Simulation summary

a-GaZnO (Ga:Zn = 1:5), O atom (neighbours Ga at 1.89 Å (which has 4 O), Zn at 2.00 Å (4 O), Zn at 2.03 Å (4 O), Zn at 2.11 Å (5 O)), non-defective cell, melt-quench realization 3, spectrum broadened by 1 eV, photon energies calibrated using the experimental ZnO peak; r2SCAN with half a core hole (remark: such values missed their lab check; a learned potential made the glass); O K-edge XANES onset energy at σ = 0.25 Mb: 532.44 eV; O K-edge absorption centroid position in the 528–548 eV window: 538.87 eV; O K-edge XAS peak position (1st of 2 peaks): 535.0 eV; energy of the 2nd of 2 maxima in the oxygen K-edge X-ray absorption spectrum: 540.3 eV
a-InGaZnO (In:Ga:Zn = 2:1:3), O atom (neighbours Zn at 2.01 Å (which has 4 O), In at 2.14 Å (5 O), In at 2.14 Å (5 O), In at 2.37 Å (5 O)), non-defective cell, melt-quench realization 2, spectrum broadened by 1 eV, photon energies calibrated using the experimental ZnO peak; LAK with a full core hole on r2SCAN geometries (remark: such values missed their lab check; a learned potential made the glass); O K-edge XANES onset energy at σ = 0.25 Mb: 531.59 eV; O K-edge absorption centroid position in the 528–548 eV window: 537.97 eV; O K-edge XAS peak position (1st of 3 peaks): 532.9 eV; energy of the 2nd of 3 maxima in the oxygen K-edge X-ray absorption spectrum: 537.0 eV; O K-edge photoabsorption peak location (no. 3 of 3): 539.0 eV
amorphous InGaZnO4 of low density (5.24 g/cm³), O atom (neighbours Ga at 1.82 Å (which has 4 O), Zn at 1.88 Å (4 O), In at 2.16 Å (5 O)), defect-free, quenched sample 7, 1 eV broadening, energy scale calibrated to ZnO's measured peak; LAK with a full core hole on r2SCAN geometries (remark: such values missed their lab check; a learned potential made the glass); O K-edge XANES onset energy at σ = 0.25 Mb: 531.73 eV; O K-edge absorption centroid position in the 528–548 eV window: 538.68 eV; O K-edge XAS peak position (1st of 4 peaks): 533.8 eV; energy of the 2nd of 4 maxima in the oxygen K-edge X-ray absorption spectrum: 536.7 eV; O K-edge photoabsorption peak location (no. 3 of 4): 539.7 eV; O K-edge NEXAFS peak position (4th of 4): 545.7 eV
a-InZnO (In:Zn = 2:1), O atom (neighbours Zn at 2.05 Å (which has 4 O), In at 2.05 Å (5 O), Zn at 2.07 Å (4 O), In at 2.28 Å (5 O); 2.5 Å from the defect) at an O vacancy (charge +2; the missing O was bonded to 1 In and 3 Zn; nearest metals Zn at 2.0 Å, Zn at 2.0 Å, Zn at 2.3 Å, In at 2.7 Å and In at 3.3 Å), 1 eV smearing, energy calibration from the experimental ZnO peak position; r2SCAN with half a core hole (remark: such values missed their lab check; a learned potential made the glass); O K-edge XANES onset energy at σ = 0.25 Mb: 531.05 eV; O K-edge absorption centroid position in the 528–548 eV window: 538.31 eV; O K-edge XAS peak position (1st of 4 peaks): 533.7 eV; energy of the 2nd of 4 maxima in the oxygen K-edge X-ray absorption spectrum: 535.7 eV; O K-edge photoabsorption peak location (no. 3 of 4): 537.1 eV; O K-edge NEXAFS peak position (4th of 4): 544.0 eV